[r2SCAN] HfZrO4 in No. 7, Cr atom occupying a Hf lattice site (Cr_Hf), total spin moment of 3 μB in the -1 charge state and 4 μB in the -2 charge state (remark: such values missed their lab check): relaxation energy (charge -1, from the geometry of charge -2) = 1.28 eV, Huang Rhys factor (charge -1, from the geometry of charge -2) = 27, effective phonon energy (charge -1, along the -1/-2 configuration coordinate) = 42 meV, effective phonon energy (charge -2, along the -1/-2 configuration coordinate) = 31 meV
[DD-r2SCAN] 4H-SiC in No. 186, complex formed by the C self-interstitial and H at an interstitial site (C_i–H_i), N↑ − N↓ equivalent to 1 μB at q = 0 and 0 μB at q = -1, higher-lying local minimum at q = -1 (remark: such values missed their lab check): relaxation energy (charge 0, from the geometry of charge -1) = 0.36 eV, Huang Rhys factor (charge 0, from the geometry of charge -1) = 4.2, effective phonon energy (charge 0, along the 0/-1 configuration coordinate) = 79 meV, relaxation energy (charge -1, from the geometry of charge 0) = 0.34 eV, Huang Rhys factor (charge -1, from the geometry of charge 0) = 3.9, effective phonon energy (charge -1, along the 0/-1 configuration coordinate) = 78 meV
[DD-r2SCAN] β-Si3N4, complex formed by O at an interstitial site and O at an interstitial site (O_i–O_i), N↑ − N↓ equivalent to 0 μB at q = 0 and 1 μB at q = -1, higher-lying local minimum at q = -1 (remark: a lower electronic state was found; such values missed their lab check): relaxation energy (charge 0, from the geometry of charge -1) = 1.39 eV, Huang Rhys factor (charge 0, from the geometry of charge -1) = 30, effective phonon energy (charge 0, along the 0/-1 configuration coordinate) = 42 meV, relaxation energy (charge -1, from the geometry of charge 0) = 1.42 eV, Huang Rhys factor (charge -1, from the geometry of charge 0) = 29, effective phonon energy (charge -1, along the 0/-1 configuration coordinate) = 44 meV
[HISS] anatase TiO2 in No. 141, Ni atom occupying a Ti lattice site (Ni_Ti), total spin moment of 2 μB in the +2 charge state and 1 μB in the +1 charge state (remark: the same atoms are lower as another defect; such values missed their lab check): relaxation energy (charge +2, from the geometry of charge +1) = 1.40 eV, Huang Rhys factor (charge +2, from the geometry of charge +1) = 34, effective phonon energy (charge +2, along the +2/+1 configuration coordinate) = 37 meV, relaxation energy (charge +1, from the geometry of charge +2) = 1.36 eV, Huang Rhys factor (charge +1, from the geometry of charge +2) = 27, effective phonon energy (charge +1, along the +2/+1 configuration coordinate) = 46 meV
[HISS] α-Al2O3 in No. 167, Pt at an interstitial site (Pt_i), N↑ − N↓ equivalent to 0 μB at q = 0 and 1 μB at q = -1, higher-lying local minimum at q = 0 (remark: one charge is never the lowest (negative U); from an extrapolated curve; such values missed their lab check): relaxation energy (charge -1, from the geometry of charge 0) = 2.63 eV
[HISS] c-In2O3, complex formed by a Mg atom occupying an In lattice site and an O vacancy (Mg_In–V_O), at the In site with 6 O neighbors (average distance 2.19 Å), spin moment 1 μB in the +2 charge state and 0 μB in the +1 charge state, with the +1 charge state in a metastable structure (remark: from an extrapolated curve; such values missed their lab check): relaxation energy (charge +2, from the geometry of charge +1) = 1.23 eV, Huang Rhys factor (charge +2, from the geometry of charge +1) = 38
[HISS] BN in No. 216, Mg atom occupying a B lattice site (Mg_B), total spin moment of 1 μB in the 0 charge state and 0 μB in the -1 charge state (remark: from an extrapolated curve; such values missed their lab check): relaxation energy (charge 0, from the geometry of charge -1) = 0.54 eV, Huang Rhys factor (charge 0, from the geometry of charge -1) = 4.6
[HISS] diamond cubic Si in No. 227, complex formed by Au at a substitutional site and Li at an interstitial site (Au_Si–Li_i), total spin moment of 3 μB in the +1 charge state and 2 μB in the 0 charge state (remark: the spin is unsure; such values missed their lab check): relaxation energy (charge +1, from the geometry of charge 0) = 0.11 eV, Huang Rhys factor (charge +1, from the geometry of charge 0) = 4.2, effective phonon energy (charge +1, along the +1/0 configuration coordinate) = 26 meV, relaxation energy (charge 0, from the geometry of charge +1) = 0.12 eV, Huang Rhys factor (charge 0, from the geometry of charge +1) = 4.2, effective phonon energy (charge 0, along the +1/0 configuration coordinate) = 27 meV